Computed values

Task: estimate the r2SCAN result for P$_{As}$ in SrRh$_{6}$GeAs$_{3}$ [P$\bar{6}$m2, #187] (1 in 9).
Answer: density of states within about 0.4 eV of the Fermi energy 0.446 states/eV per atom

Q: What does HSE12s give for the Ca-Ag-Al compound Ca$_{2}$AgAl$_{7}$ [P4mm, #99]?
A: The density of states within about 0.4 eV of the Fermi energy is 0.210 states/eV per atom.

Q: What does r2SCAN+D3(BJ) give for In substituting for Si (next to 1 Ge, 4 Si and 5 W) in W3GeSi5 [Fmm2] (1 in 15)?
A: The density of states within about 0.4 eV of the Fermi energy is 0.194 states/eV per atom.

Task: estimate the r2SCAN result for Bi$_{i}^{0}$ in Pd-Sn-Bi compound PdSn$_{6}$Bi$_{2}$ [P31m, #157] (27-atom cell).
Answer: density of states within about 0.4 eV of the Fermi energy 0.455 states/eV per atom

Task: estimate the PBEsol result for Ga substituting for B in Ta2CrB2 [P4/mbm] (1 in 12).
Answer: density of states within about 0.4 eV of the Fermi energy 0.313 states/eV per atom

Task: estimate the HSE06 result for a neutral Zn-on-Au antisite (next to 2 Ag, 3 Au and 7 Zn) in Au5Ag2Zn5 [C2/m] (36-atom cell) (remark: doubtful).
Answer: density of states within about 0.4 eV of the Fermi energy 0.249 states/eV per atom

Task: estimate the r2SCAN result for Mo$_{Cr}$ in V-Cr-Mn compound VCr$_{2}$Mn$_{3}$ [P4/mmm, #123] (1 in 8).
Answer: density of states within about 0.4 eV of the Fermi energy 1.156 states/eV per atom

Q: What does WC give for the Mn-Al compound Mn$_{5}$Al$_{8}$ [R3m, #160]?
A: The density of states within about 0.4 eV of the Fermi energy is 0.664 states/eV per atom, the spin polarization ratio near the Fermi energy is -12.27 % and the maximum atom-resolved spin moment is 1.006 μ_B.

Task: estimate the r2SCAN result for Se substituting for Te (site 1 of 2) in Y8Bi3SbTe4 [R-3m] (1 in 8).
Answer: density of states within about 0.4 eV of the Fermi energy 0.407 states/eV per atom

Task: estimate the LDA result for Ge$_{Fe}$ in perovskite SrFeO$_{3}$ (25% Ge).
Answer: density of states within about 0.4 eV of the Fermi energy 0.278 states/eV per atom, spin polarization ratio near the Fermi energy -28.65 %, net magnetic moment of the simulation cell (spin only) 10.68 μ_B and maximum atom-resolved spin moment 2.867 μ_B

Q: What does PBEsol give for Fe$_{Ga}$ in Hf$_{4}$AuGaN$_{2}$ (hafnium gold gallium nitride) [P$\bar{6}$m2, #187] (1 in 4)?
A: The density of states within about 0.4 eV of the Fermi energy is 0.469 states/eV per atom, the spin polarization ratio near the Fermi energy is -2.70 %, the net magnetic moment of the simulation cell (spin only) is 2.264 μ_B and the maximum atom-resolved spin moment is 2.408 μ_B.

Task: estimate the PBEsol result for I$_{Te}$ in Sc$_{2}$TeSe [R3m, #160] (1 in 7).
Answer: density of states within about 0.4 eV of the Fermi energy 0.548 states/eV per atom

Task: estimate the r2SCAN+D3(BJ) result for MgVGe (magnesium vanadium germanide) [P4/nmm, #129].
Answer: density of states within about 0.4 eV of the Fermi energy 0.515 states/eV per atom

Task: estimate the LDA result for D024 TiPt$_{3}$ [P6$_{3}$/mmc, #194].
Answer: density of states within about 0.4 eV of the Fermi energy 0.572 states/eV per atom

Task: estimate the r2SCAN+SOC result for C substituting for N (site 2 of 2) in TaWN [P31m] (1 in 9).
Answer: density of states within about 0.4 eV of the Fermi energy 0.440 states/eV per atom

Q: What does r2SCAN+SOC give for the V-Al compound V$_{5}$Al [C2/m, #12]?
A: The density of states within about 0.4 eV of the Fermi energy is 0.993 states/eV per atom.